Computed values

compound; space group; theory; result; lab value
cubic K3InF6; Pn-3, #201; r2SCAN meta-GGA; "gap slope with pressure 71.8 meV/GPa; calculated gap slope with log volume -2.81 eV; calculated least direct gap slope with log volume -3.73 eV; hydrostatic bulk modulus 39.2 GPa"; -
orthorhombic Mg2PaN3; Immm, #71; r2SCAN meta-GGA; "electrons per atom (filled shells, Pa 6d) 2.1; band centre from the valence band top (filled shells, Pa 6d) -3.46 eV; electrons per atom (filled shells, Pa 5f) 1.7; band centre from the valence band top (filled shells, Pa 5f) -1.88 eV; electrons per atom (filled shells, N 2p) 4.3; band centre from the valence band top (filled shells, N 2p) -2.34 eV"; -
tetragonal Y2IrAl7Ge4; P-42_1m, #113; r2SCAN meta-GGA; formation energy -0.55 eV per atom; -
orthorhombic CaZn5; Cmcm, #63; r2SCAN meta-GGA; formation energy -0.24 eV per atom; CaZn5 (ξ, P6/mmm): formation enthalpy -138.1 kJ/mol